First-principles data

## tetragonal Sc6RuPd (I4/mmm, #139)
r²SCAN results
nearest neighbours (Sc–Pd): 2.80 Å
nearest neighbours (Sc–Ru): 2.80 Å
nearest neighbours (Sc–Sc): 3.11 Å

## tetragonal BaSO4 (I41/amd, #141)
r²SCAN results
computed band gap: 6.6 eV

## rhombohedral Cs3MgMn2Cl9 (R3m, #160)
r2SCAN+U+rVV10 shifted to the HSE06 gap results
onset of direct absorption at 1 per μm: 5.41 eV
computed onset above band gap: 0.03 eV
onset of direct absorption at 10 per μm: 6.63 eV
direct absorption at 589 nm: 0.00 per μm
efficiency of an ideal solar cell 0.5 μm thick by direct absorption: 0.0 %

## hexagonal Ti4C2AsTe (P-6m2, #187)
r²SCAN results
electrons per atom (filled shells, Ti 3d): 2.9
band centre from the Fermi level (filled shells, Ti 3d): -2.52 eV
electrons per atom (filled shells, C 2p): 3.4
band centre from the Fermi level (filled shells, C 2p): -3.32 eV
electrons per atom (filled shells, As 4s): 1.6
band centre from the Fermi level (filled shells, As 4s): -11.01 eV

## trigonal LaCeGeI2 (P3m1, #156)
r2SCAN+rVV10 results
net magnetic moment: 0.0 μB per atom

## Ni8Ga (I4/mmm)
r²SCAN results
interband ε2 (3 eV): 11
interband ε2 (5 eV): 5.7

## cubic MgPdPtSn (F-43m, #216)
r²SCAN results
elastic constant (C11): 159 GPa
elastic constant (C12): 131 GPa
elastic constant (C44): 68.6 GPa

## orthorhombic Ba3UN4 (Fmm2, #42)
r²SCAN results
hole mass (along b): 0.39 m_e
hole mass (along a): 1.3 m_e
hole mass (along c): 2.9 m_e